| Crystal | Space group | System | Method | Remark | Result |
|---|---|---|---|---|---|
| Sr2CuNi2GaTe2O12 | P-1 | - | r2SCAN+U | - | calculated band gap 0.48 eV |
| Ga1 Li5 N4 Zn2 | I-4 | - | hybrid DFT (HSE06) | - | calculated band gap 2.73 eV |
| Sc10C5Sb4HF | P-3m1 | - | DFT (r2SCAN) | - | volume 16.4 Å³/atom |
| Cd3Sn | Pm-3m | (110) surface | DFT (r2SCAN) | - | work function 4.06 eV |
| (110)-oriented B1 N2 Sb1 Sr3 surface | Pm-3m | - | r2SCAN+rVV10 | may be polar | surface energy 1.10 J/m2 |
| Cs2 O12 Pb1 W3 | P4_332 | - | DFT (r2SCAN) | - | magnetic moment 0.00 μB/atom |
| Ge1 Sc2 Se1 | R-3m | - | hybrid DFT (HSE06) | - | magnetic moment 0.00 μB/atom |
| zircon-type TaBO4 | - | - | DFT (r2SCAN) | - | bulk modulus 299 GPa |
| As4 Cs4 Hf1 Li2 Mg1 | I-42m | - | hybrid DFT (HSE06) | - | calculated least direct gap 2.06 eV; calculated band gap with spin-orbit coupling 1.62 eV |
| Al38 N39 V1 | Cm | - | DFT (r2SCAN) | the magnetic order is undecided | largest atomic moment 1.46 μB; magnetisation 0.03 T; lead of parallel spins over the best other order 0.0 meV per magnetic atom |
| SnSb2O3(TeO3) | C2/m | - | DFT (r2SCAN) | - | shear modulus 13 GPa; Young's modulus 31 GPa |
| RbGa4O(OH)3F8 | Cm | - | hybrid DFT (HSE06) | - | calculated band gap 4.82 eV |
| (011)-oriented Ge1 Mo1 O4 surface | P2_1/c | - | r2SCAN+U | - | ionization potential 5.63 eV |
| Be2 Mg1 O8 P2 | P-3 | - | hybrid DFT (HSE06) | - | calculated least direct gap 8.21 eV |
| (001)-oriented As4 Mg1 Sc4 Te1 surface | P4/nmm | - | r2SCAN+rVV10 | - | surface energy 0.24 J/m2 |
| Tb7BiO12 | Pa-3 | - | hybrid DFT (HSE06) | 4f levels left out | calculated band gap 4.00 eV |
| VO2F·H2O | Pc | - | r2SCAN+D4 | - | shear modulus 29 GPa; Young's modulus 69 GPa |
| Al1 As2 In1 Mg1 Te1 | Cc | - | r2SCAN+rVV10 | - | calculated band gap 1.66 eV |
| K1 Pt3 Sc1 | P4mm | - | r2SCAN+rVV10 | - | formation energy -0.82 eV/atom |
| Bi1 Cu3 Hf4 | I4/mmm | - | DFT (r2SCAN) | - | volume 19.9 Å³/atom |
| TlI-type TlBr | - | - | r2SCAN+rVV10 | - | magnetic moment 0.00 μB/atom |
| Be7 Pd16 Ti6 | Fm-3m | - | DFT (LDA) | - | magnetic moment 0.00 μB/atom |
| filled skutterudite EuPt4Ge12 | - | - | DFT (r2SCAN) | the magnetic order is undecided | magnetic moment 0.00 μB/atom |
| Al1 As2 Ga1 O8 | P-1 | - | r2SCAN+rVV10 | - | formation energy -1.95 eV/atom |